Simulation summary

According to a mean-field microkinetic model on rev-vdW-DF2 (worse than guessing on published processes), an AB thermal ALD cycle for Cu on Cu(111) with A = Cu(P(CH3)3)Cp and B = N2O (doses: 10 Pa for 2 s then 100 Pa for 10 s, with 5 s purges) (remark: this model missed its lab check; the precursor already loosens a ligand as it lands; the model has no sink for the precursor's carbon, so any that stays limits growth; saturation is unsure, as dense layers rebuild the surface; self-limited growth) has a net growth per cycle (GPC) of Cu at 300 °C of 4.5 atoms/nm² and a net growth per cycle (GPC) of Cu at 400 °C of 5.2 atoms/nm².
At the HSE06 hybrid DFT level, an In atom occupying a Hf lattice site adjacent to a Ta atom occupying a Hf lattice site (In_Hf–Ta_Hf) in m-hafnium(IV) oxide (charge +1, spin 1/2, about C1 symmetry, nucleus: O with 3 Hf at 2.03 to 2.16 Å, 2.74 Å from the atom with the most spin) shows a ¹⁷O isotropic hyperfine coupling constant of -9.62 MHz, a ¹⁷O anisotropic HFCC A_aniso (A∥ = A_iso + 2A_aniso) of -10.5 MHz, a nuclear quadrupole coupling constant of ¹⁷O of -1.35 MHz, a nuclear quadrupole coupling asymmetry η of 0.52, a spin-up minus spin-down electron count in the atom's Voronoi cell of 0.060 electrons and a net s-electron spin within the atom's projector augmented-wave sphere of 0.002 electrons.
At the r2SCAN meta-GGA level, a Si dangling bond (backed by three Si, a centre of the Pb family) near the interface of SiO2 on Si0.75Ge0.25(110) coherently strained to Si (0.9 Å into the Si0.75Ge0.25 from interface 1, total charge +1, reaction: Si-H → bare Si + H in a nearby bond) (remark: one path at one site in one model; the same calculation in HSE06 missed its lab check) shows a transition-state energy relative to the neutral passivated site and a hole at the Si0.75Ge0.25 valence-band maximum of 2.77 eV and an EFS relative to neutral passivated site + hole at Si0.75Ge0.25 VBM of 2.08 eV.
At the PBEsol on r2SCAN geometries level, a Cd atom occupying a Mo lattice site (Cd_Mo) in hexagonal MoC (molybdenum monocarbide) (P-6m2) (chemical-potential range limited by precipitation of the pure elements or by vacancies forming spontaneously, without other compounds as competing phases) (remark: not checked against measurements) shows a solution energy of Cd under Mo-rich conditions, relative to bulk Cd of 5.39 eV and a solution energy of Cd under C-rich conditions, relative to bulk Cd of 4.94 eV.
At the HSE06 ΔSCF on HSE06+D3(BJ) geometries level, a Hf atom (bonded to 5 O at 1.96 to 2.16 Å; 2.2 Å from the defect's centre; 2.1 Å into the amorphous HfO2 from the interface) at an O vacancy (charge +2; 4.2 Å into the amorphous HfO2 from the interface) in a stack of monolayer WSe2 capped with amorphous HfO2 (remark: atoms' shifts narrowly missed their lab check; one small model of the interface; atoms move off their sites; the frozen core made Hf's shifts 21% too large in test molecules) shows a Hf 4f CLS vs. mean BE inside defect-free a-HfO2 of 0.34 eV.
At the r2SCAN meta-GGA level, interstitial As in WO3 (P21/c) shows a d_min(As–O), q = +5 of 1.83 Å.
At the CCSD(T)//ωB97X-D3(BJ) level, the gas-phase bond fission of WOF4(AsH3) yielding WOF3(AsH3) + F (remark: not checked against measurements; some of this molecule's thresholds have a large triples correction) shows a D_0 of 5.12 eV.
At the r2SCAN ΔSCF on r2SCAN+rVV10 geometries level, a surface Ta atom (bonded to H and 10 Ta, and to C and Si of the adsorbate; 0.1 Å above the adsorbate-free surface's top heavy atom) beside reacted SiMe2(NMe2)2 (split into C4H12NSi (on Ta), C2H5N (on Ta) and H (on Ta)) on pristine tantalum (110) substrate (adsorption density 0.81 nm⁻²) (remark: its lab check passed, but had no case like this; other products may be lower) shows a Ta 4f7/2 core-level binding energy (CLBE, Fermi-level reference, aligned to one measured peak) of 22.12 eV, a tantalum 4f7/2 core-electron binding energy shift (ΔCEBE) from the same level in the substrate of 0.55 eV, a ΔBE_initial(Ta 4f7/2) vs. substrate peak of 0.68 eV and a Ta 4f7/2 XPS shift due to final-state effects, measured from the substrate's own peak of -0.13 eV.